Q: What does M05-2X give for Sb6Se2Te7 (space group Cm)?
A: The calculated maximum gap around the Fermi energy is 2.537 eV and the calculated HOMO-LUMO energy gap ΔEHL is 2.537 eV.

Q: What does r2SCAN give for BiMgO6Rh2 (space group R3)?
A: The cell length a is 5.400 Å and the unit-cell parameter c is 13.57 Å.

Task: estimate the r2SCAN+SOC result for a neutral vacancy on the Te sublattice (VTe) (site 1 of 4) in Cd3Te4Zn (space group Pmc2_1) (32-site supercell, all Δμ = 0 relative to the elemental phases) (remark: doubtful: it includes the strain energy of another functional's geometry).
Answer: ΔEf 2.79 eV

Task: estimate the HSE06 result for FeMoTi2(110) surface (space group P4/mmm) (4.3 Å thin film).
Answer: work function Φ 4.18 eV

Task: estimate the r2SCAN+SOC result for GePtTe(001) surface (space group P2_13) (15.6 Å thin film) (remark: doubtful: it includes the strain energy of another functional's geometry).
Answer: surface energy σ 0.86 J/m2

Task: estimate the HSEsol result for BeF3Rb(001) surface (space group P2_12_12_1) (12.5 Å thin film) (remark: doubtful: it includes the strain energy of another functional's geometry).
Answer: surface energy σ 0.15 J/m2

Q: What does r2SCAN+D3(BJ)-ATM give for the (10-10) surface of CdZn2S3 (space group P31m) (11.7 Å film)?
A: The surface energy σ is 0.55 J/m2.

Task: estimate the HSE06 result for Br2I2In2Sn(110) surface (space group C2/m) (12.4 Å thin film).
Answer: E_vac − E_VBM 5.87 eV

Task: estimate the r2SCAN+SOC result for a neutral vacancy on the Ta sublattice (VTa) (next to 5 Si, 6 Ta and 4 Ti) in Si6Ta5Ti5 (space group Amm2) (32-site supercell, all Δμ = 0 relative to the elemental phases) (remark: doubtful: it includes the strain energy of another functional's geometry).
Answer: ΔEf 3.29 eV

Task: estimate the mTASK result for AsMgPSi(010) surface (space group Cc) (4.1 Å thin film).
Answer: calculated bandgap 2.12 eV

Task: estimate the PBEsol result for a neutral In-on-Sc antisite (site 1 of 4) in Sc4InAl2N7 (space group Cm) (42-atom cell, from the pure elements).
Answer: ΔEf 4.75 eV

Task: estimate the HSE06 result for FeO6RuSr2 (space group C2/m).
Answer: calculated maximum gap around the Fermi energy 1.471 eV, calculated HOMO-LUMO energy gap ΔEHL 1.471 eV and maximum local spin moment 4.179 Bohr magnetons

Task: estimate the LDA result for substitutional Hg on the Ga site (Hg_Ga) (next to 8 Ir and 4 V) in Ga3Ir4V (space group C2/m) (on 1 of 12 sublattice sites) (remark: doubtful: it includes the strain energy of another functional's geometry).
Answer: substitution energy E_sub 1.65 eV

Q: What does HSE06 give for the (10-10) surface of La3PdSn3Ge2 (space group P-62m) (19.8 Å film) (remark: doubtful: it includes the strain energy of another functional's geometry)?
A: The surface energy σ is 0.61 J/m2.

Task: estimate the optB88-vdW result for a sheet of Sn2Se3 (space group P-3m1) (1 layer).
Answer: density of states N(E) averaged over approximately EF ± 0.2 eV 0.497 states/eV per atom

Task: estimate the LDA result for As4BeSn2Zn(100) surface (space group I-4) (14.3 Å thin film).
Answer: conduction band minimum below the vacuum level 4.08 eV

Task: estimate the PBEsol+DMFT result for substitutional Lu on the vanadium site (Lu_V) (12-fold site) in Se4V5 (space group I4/m) (on 1 of 15 sublattice sites).
Answer: maximum long-time d-shell magnetic moment in the paramagnetic phase 0.503 Bohr magnetons and largest instantaneous d-electron local moment 1.982 Bohr magnetons

Q: What does r2SCAN give for HfNiRhSn(110) surface (space group F-43m) (4.5 Å thin film)?
A: The work function Φ is 4.11 eV.

Task: estimate the rMS-RPBEl result for the (110) surface plane of Sr2Nb2O7 (strontium pyroniobate) (space group C2/m) (11.2 Å thin film).
Answer: conduction band minimum below the vacuum level 1.55 eV

Q: What does evGW0@r2SCAN give for Cu2O2SSeY2 (space group Imma)?
A: The calculated bandgap is 2.29 eV.

Q: What does r2SCAN+D3(BJ) give for a free-standing 2D crystal of In2SSe (space group Pmn2_1) (1L)?
A: The conduction band minimum below the vacuum level is 4.27 eV.

Q: What does vdW-DF-cx give for Te substituting for Se in NbSn3S7Se (space group P3m1) (1 in 4)?
A: The density of states N(E) averaged over approximately EF ± 0.4 eV is 0.202 states/eV per atom.

Q: What does PBEsol give for BaGa2Ni(11-20) surface (space group R-3m) (10.4 Å thin film) (remark: doubtful)?
A: The density of states N(E) averaged over approximately EF ± 0.2 eV is 0.935 states/eV per atom.

Task: estimate the PBEsol result for the (010) surface of LiCN (space group Pnma) (9.1 Å film).
Answer: E_vac − E_VBM 7.66 eV